Computed values

Within AM05, KTi2TaO6 in P4mm (at 10 GPa) (remark: not the ground state) is found to have a net spin moment of 0.14 μB/atom.